Simulation summary

crystal & space group & experimental value & method & bulk modulus B [GPa] \\
\hline
MgCu4Sb & F-43m & - & DFT-r2SCAN & 108 \\
Ag2PbCdTe4 & I-4 & - & r2SCAN+rVV10 & 42 \\
YMn3Co2 & Cmmm & - & DFT-r2SCAN & 95 \\
MnTi2O6 & I41md & - & r2SCAN+U & 235 \\
copper oxysulfate & Fddd & - & r2SCAN+U & 112 \\
MnTh2N3 & Immm & - & DFT-PBEsol & 214 \\
Li6MgI8 & Fm-3m & - & DFT-r2SCAN & 19 \\
Li2BeCl4 & Fddd & - & DFT-r2SCAN & 16 \\
CsCuTe4 & P212121 & - & r2SCAN+rVV10 & 19 \\
Sc2CSe & R-3m & - & DFT-r2SCAN & 122 \\
AgInS2 & P63mc & AgInS2 (chalcopyrite, I-42d): bulk modulus = 54.1 GPa & DFT-r2SCAN & 71 \\
Sc4Co3NiIn2 & Amm2 & - & DFT-r2SCAN & 94 \\